With r2SCAN, we obtain for PtRh5 (P-62m) a resistivity from phonons at 300 K (in the basal plane) of 16.44 μΩ cm, a resistivity from phonons at 300 K (along c) of 10.82 μΩ cm, an electron-phonon coupling constant λ of 0.644 and an electrons' mean free path at 300 K of 3.507 nm.
Calculations on Hf3Ga5 (Pmmm, #47) with HSE06 yield an elastic Debye temperature of 328.0 K.
Calculations on K2CaH3F (Immm, #71) (under biaxial strain of +0.5% in the (001) plane) with PET-MAD-S 1.6 (machine-learned potential) yield an energy relative to the unstrained cell of 0.201 meV/atom and a mean in-plane stress, positive in tension of 0.335 GPa.
With SCAN, we obtain for wurtzite cadmium telluride (under uniaxial strain of +0.5% in the [0001] direction) an energy relative to the unstrained cell of 0.159 meV/atom and a uniaxial stress, positive in tension of 0.323 GPa.
Calculations on TiTaCr4 (F-43m, #216) (under biaxial strain of -2% in the (110) plane) with MACE-MPA-0 (machine-learned potential) (remark: without LO-TO splitting) yield a top optical phonon of 319 cm⁻¹.
With PBEsol, we obtain for Sr2AuP (R-3m, #166) an elastic Debye temperature of 196.1 K.
With r2SCAN, we obtain for B2 MnPd (Pm-3m, #221) (under biaxial strain of -1% in the (110) plane) (remark: not the ground state) a density of states within about 0.2 eV of the Fermi level of 0.490 states/eV per atom, a spin polarisation near the Fermi level of -44.34 %, a largest spin moment on one atom of 4.223 μB, an energy relative to the unstrained cell of 0.841 meV/atom and a mean in-plane stress, positive in tension of -1.635 GPa. Experimentally, unstrained MnPd (CuAuI type, P4/mmm) has an ordered moment of 4.4 μB (for Mn, 298 K, neutron diffraction).
With rSCAN, we obtain for Ta5NbC6 (P-62m, #189) (remark: doubtful: it includes the strain energy of another functional's geometry) an energy of mixing from TaC and NbC in the P-62m structure of -13.41 meV/atom.
With r2SCAN, we obtain for TiCrRu5Ir (Amm2) (at 4 GPa) a density of states within about 0.2 eV of the Fermi level of 0.968 states/eV per atom.
Calculations on Ti3WRu4 (P4/mmm, #123) with HSE06 yield a density of states within about 0.2 eV of the Fermi level of 0.346 states/eV per atom.
Calculations on VRuIrGa (F-43m, #216) (under 1.5 GPa) with r2SCAN yield a density of states within about 0.2 eV of the Fermi level of 0.673 states/eV per atom, a mean Fermi velocity of 1.795 10⁵ m/s, a spin polarisation near the Fermi level of 97.08 % and a largest spin moment on one atom of 1.076 μB.
With PBEsol, we obtain for ordered Hf0.75Zr0.25TaN (I4mm, #107) a volume of 13.9 Å³ per atom.